compound; system; functional; remark; solute binding energy relative to a substitutional site in bulk IrAl, negative if bound [eV]
Cu substituting for Al at the Σ5 (310)[001] symmetric tilt grain boundary in CsCl-type IrAl; substituting on the most open Al site, one solute atom per 0.85 nm²; DFT-r2SCAN; not checked against measurements; 0.44